r2SCAN gives Mg4NiSn (space group Immm) a shortest Ni–Ni distance of 2.23 Å, a shortest Mg–Ni bond length of 2.50 Å and a shortest Mg–Sn bond length of 2.93 Å. r²SCAN+rVV10 gives C16H14ClNO4 (space group P-1) a shortest C–H bond length of 1.08 Å, a shortest C–O bond length of 1.21 Å, a shortest C–C distance of 1.35 Å, a shortest C–N bond length of 1.42 Å and a shortest C–Cl bond length of 1.71 Å. r2SCAN predicts that TiCrMnAl (space group F-43m) has a shortest Cr–Al bond length of 2.62 Å, a shortest Ti–Cr bond length of 2.62 Å and a shortest Ti–Mn bond length of 2.62 Å. r2SCAN gives Th3PN3 (space group R-3) a shortest Th–N bond length of 2.37 Å and a shortest Th–P bond length of 3.04 Å. r2SCAN predicts that NiAl2S4 (space group P4_122) has a shortest Al–S bond length of 2.27 Å and a shortest Ni–S bond length of 2.39 Å. r2SCAN gives Sr2CaZn3Sn4 (space group P-4m2) a shortest Zn–Sn bond length of 2.62 Å, a shortest Ca–Sn bond length of 2.99 Å and a shortest Sr–Zn bond length of 3.56 Å. r2SCAN gives CrNi3Pt12 (space group P4/mmm) a shortest Ni–Pt bond length of 2.72 Å, a shortest Pt–Pt distance of 2.72 Å and a shortest Cr–Pt bond length of 2.73 Å. r²SCAN+U gives KMnAlF6 (space group Pnma) a shortest Al–F bond length of 1.80 Å, a shortest Mn–F bond length of 2.03 Å and a shortest K–F bond length of 2.67 Å. r2SCAN gives SrIrZnGa (space group R3m) a shortest Ir–Ga bond length of 2.51 Å, a shortest Ir–Zn bond length of 2.62 Å and a shortest Sr–Zn bond length of 3.10 Å. r²SCAN+U gives Ra3U4O12 (space group C2/m) a shortest U–O bond length of 2.15 Å and a shortest Ra–O bond length of 2.96 Å. r²SCAN+rVV10 predicts that C20H23N3O7 (space group P1) has a shortest H–O bond length of 0.98 Å, a shortest H–N bond length of 1.02 Å, a shortest C–H bond length of 1.08 Å, a shortest C–O bond length of 1.22 Å, a shortest C–N bond length of 1.33 Å and a shortest C–C distance of 1.38 Å. r²SCAN+U gives Np2O2Cl5 (space group C2/m) a shortest Np–O bond length of 2.03 Å and a shortest Np–Cl bond length of 2.74 Å. r2SCAN gives Pr2Ni5B4 (space group C2/m) a shortest B–B distance of 1.68 Å, a shortest Ni–B bond length of 2.02 Å and a shortest Pr–B bond length of 2.88 Å. r2SCAN gives VMn2Co5 (space group I4/mmm) a shortest Co–Co distance of 2.45 Å, a shortest V–Co bond length of 2.45 Å and a shortest Mn–Co bond length of 2.52 Å. r2SCAN gives Ti8C3N4 (space group C2/m) a shortest Ti–N bond length of 2.07 Å and a shortest Ti–C bond length of 2.12 Å. r2SCAN predicts that Tl2Cu2TiS4 (space group P42/mcm) has a shortest Ti–S bond length of 2.27 Å, a shortest Cu–S bond length of 2.34 Å and a shortest Tl–S bond length of 3.35 Å. r²SCAN+rVV10 gives C14H22N8O12 (space group P-1) a shortest H–N bond length of 1.03 Å, a shortest C–H bond length of 1.08 Å, a shortest O–N bond length of 1.24 Å and a shortest C–N bond length of 1.34 Å. r2SCAN gives ScGaAl2S6 (space group C2/c) a shortest Al–S bond length of 2.24 Å, a shortest Ga–S bond length of 2.37 Å and a shortest Sc–S bond length of 2.55 Å. r2SCAN predicts that MgHfRh2 (space group Fm-3m) has a shortest Hf–Rh bond length of 2.74 Å and a shortest Mg–Rh bond length of 2.74 Å. r2SCAN gives TaNb6Zn (space group Pm-3) a shortest Nb–Nb distance of 2.60 Å, a shortest Ta–Nb bond length of 2.91 Å and a shortest Nb–Zn bond length of 2.92 Å. r2SCAN predicts that Ce4O3N (space group Pm-3m) has a shortest Ce–N bond length of 2.52 Å and a shortest Ce–O bond length of 2.52 Å. r2SCAN gives Na2UB2O7 (space group C2/c) a shortest B–O bond length of 1.35 Å, a shortest U–O bond length of 1.84 Å and a shortest Na–O bond length of 2.38 Å. r2SCAN gives Pd3Au3InAl2 (space group P-62m) a shortest Au–Al bond length of 2.54 Å and a shortest Pd–In bond length of 2.76 Å. r2SCAN gives Hf6MoFe5 (space group Cmmm) a shortest Hf–Fe bond length of 2.70 Å and a shortest Hf–Mo bond length of 2.75 Å.